rhombohedral TbRbS₂ (R3̄m), (101̄4)-oriented surface, S-terminated, with RbTb beneath, from the bulk band edges
functional: HSE06
remark: 4f levels left out
CBM depth below vacuum: 2.0 eV

tetragonal RuSrO₄ (I4₁/a), (101)-oriented surface, Sr-terminated, with O beneath
functional: r²SCAN
surface energy γ: 0.6 J m⁻²